crystal; symmetry; case; method; remark; result
Hf2TiZrN4; P2/m; on the lattice of Hf2TiNbN4; r²SCAN+SOC; -; density of states within about 0.2 eV of the Fermi energy 0.340 states/eV per atom
HfZrS2Te2; P-3m1; -; r²SCAN+rVV10; -; density of states within about 0.2 eV of the Fermi energy 0.271 states/eV per atom
TiRh2; Cmmm; -; PBEsol; -; density of states within about 0.2 eV of the Fermi energy 0.693 states/eV per atom
La2Zr3Zn2; R3m; -; r²SCAN+SOC; -; density of states within about 0.2 eV of the Fermi energy 0.728 states/eV per atom
LaNiO3; Imma; -; r2SCAN; -; density of states within about 0.2 eV of the Fermi energy 0.288 states/eV per atom
HfZrSe2Te2; P-3m1; -; r²SCAN+rVV10; -; density of states within about 0.2 eV of the Fermi energy 0.213 states/eV per atom
V2CuS4; Imm2; -; PBEsol; -; density of states within about 0.2 eV of the Fermi energy 0.652 states/eV per atom
CaAg3Ga; I4mm; on the lattice of SrAg3Ga; r2SCAN; -; "density of states within about 0.2 eV of the Fermi energy 0.421 states/eV per atom; direction-averaged Drude plasma frequency 5.020 eV; basal-plane Drude plasma energy ħω_p 5.473 eV; ħω_p,c 3.961 eV; direction-averaged resistivity scaling figure of merit (ρ0λ) 15.43 10⁻¹⁶ Ω m²; ρλ figure of merit for basal-plane transport 12.94 10⁻¹⁶ Ω m²"
LiCo2Si; Fm-3m; -; PBEsol; -; "density of states within about 0.2 eV of the Fermi energy 0.599 states/eV per atom; Fermi velocity averaged over the Fermi surface 3.749 10⁵ m/s"
NbCoIrSi2; I-4m2; -; TM; -; density of states within about 0.2 eV of the Fermi energy 0.431 states/eV per atom
1T-NbTe2; P-3m1; at 2 GPa; rVV10; -; "density of states within about 0.2 eV of the Fermi energy 0.705 states/eV per atom; Fermi velocity averaged over the Fermi surface 4.210 10⁵ m/s"
Ti3MoIr2; Cmmm; -; LDA; -; density of states within about 0.2 eV of the Fermi energy 0.439 states/eV per atom
MoSi; Pm-3m; -; HSE06; -; "density of states within about 0.2 eV of the Fermi energy 0.926 states/eV per atom; Fermi velocity averaged over the Fermi surface 5.269 10⁵ m/s"
SrPbCu2O2Te2; P3m1; -; r²SCAN+rVV10; -; density of states within about 0.2 eV of the Fermi energy 0.542 states/eV per atom
Ta3Mo5; Cmmm; -; PBEsol; -; "density of states within about 0.2 eV of the Fermi energy 0.514 states/eV per atom; arithmetic mean of the Voigt and Reuss shear moduli 108.9 GPa; Young's modulus E in the Hill approximation 286.1 GPa; ν (Hill average) 0.313; longitudinal wave speed cL in a polycrystal 5.509 km s⁻¹; transverse wave speed cT in a polycrystalline solid 2.872 km s⁻¹"
Ag2In3Al3; R32; -; LDA; doubtful; density of states within about 0.2 eV of the Fermi energy 0.403 states/eV per atom
Au3Pd; P63/mmc; on the lattice of Au3Cu; r2SCAN; -; density of states within about 0.2 eV of the Fermi energy 0.286 states/eV per atom
Zr2VIn; P4/mmm; -; HSE06; -; "density of states within about 0.2 eV of the Fermi energy 0.758 states/eV per atom; Fermi velocity averaged over the Fermi surface 3.726 10⁵ m/s; arithmetic mean of the Voigt and Reuss shear moduli 34.46 GPa; Young's modulus E in the Hill approximation 93.75 GPa; elastic stiffness constant C11 155.3 GPa; elastic stiffness constant C12 103.2 GPa"
Sc3GaC; P6_3/mmc; -; PBEsol; -; "density of states within about 0.2 eV of the Fermi energy 0.305 states/eV per atom; arithmetic mean of the Voigt and Reuss shear moduli 45.73 GPa; Young's modulus E in the Hill approximation 113.9 GPa; elastic stiffness constant C11 183.8 GPa; elastic stiffness constant C12 35.66 GPa; elastic stiffness constant C13 33.16 GPa"
MoRu2Ni; P4/mmm; -; LDA; -; "density of states within about 0.2 eV of the Fermi energy 0.704 states/eV per atom; Fermi velocity averaged over the Fermi surface 4.425 10⁵ m/s"
LiZrSe2; P-3m1; +1.5% uniaxial strain along [0001]; LDA; -; "density of states within about 0.2 eV of the Fermi energy 0.378 states/eV per atom; Fermi velocity averaged over the Fermi surface 5.514 10⁵ m/s; E(ε) − E(0) 0.957 meV/atom; stress along the uniaxial loading direction (positive for tension) 1.288 GPa"
NbSiSb; P4/nmm; -; MS1; -; density of states within about 0.2 eV of the Fermi energy 0.158 states/eV per atom
NbRh5; Cmmm; +2.4% biaxial strain in the (001) plane, other dimensions held; HSE06; -; "density of states within about 0.2 eV of the Fermi energy 0.527 states/eV per atom; E(ε) − E(0) 29.98 meV/atom; mean in-plane normal stress in the tension-positive convention 13.41 GPa"
NbZrAg; I4mm; on the lattice of HfZrAg; LDA; -; "density of states within about 0.2 eV of the Fermi energy 1.351 states/eV per atom; Fermi velocity averaged over the Fermi surface 2.630 10⁵ m/s"
CdO; Fm-3m; -2.25% biaxial strain in the (110) plane; rev-vdW-DF2; -; "density of states within about 0.2 eV of the Fermi energy 0.201 states/eV per atom; Fermi velocity averaged over the Fermi surface 2.243 10⁵ m/s; E(ε) − E(0) 8.320 meV/atom; mean in-plane normal stress in the tension-positive convention -4.461 GPa"
NbMoSi2; P3m1; on the lattice of NbMoAs2; LDA; -; density of states within about 0.2 eV of the Fermi energy 0.685 states/eV per atom
NiPtCu8; P2/m; -; HSE06; -; density of states within about 0.2 eV of the Fermi energy 0.271 states/eV per atom
NbTiSb; P4/nmm; -; HSE12s; -; density of states within about 0.2 eV of the Fermi energy 0.545 states/eV per atom
Ge4Si3C; Pm; -3.6% biaxial strain in the (100) plane, other dimensions held; HSE12; -; "density of states within about 0.2 eV of the Fermi energy 0.053 states/eV per atom; E(ε) − E(0) 39.37 meV/atom; mean in-plane normal stress in the tension-positive convention -10.18 GPa"
BaIrH6; R-3m; -; v2-sregTM; -; "density of states within about 0.2 eV of the Fermi energy 0.591 states/eV per atom; spin polarization P close to the Fermi level -90.96 %; highest spin magnetic moment among all atomic sites 0.875 μB"
NiCuSn4; P4/mmm; -; AM05; -; density of states within about 0.2 eV of the Fermi energy 0.360 states/eV per atom
Ni5InTe; P4/mmm; -; PBEsol; -; "density of states within about 0.2 eV of the Fermi energy 0.579 states/eV per atom; arithmetic mean of the Voigt and Reuss shear moduli 47.71 GPa; Young's modulus E in the Hill approximation 130.1 GPa; elastic stiffness constant C11 188.3 GPa; elastic stiffness constant C12 136.0 GPa; elastic stiffness constant C13 144.6 GPa"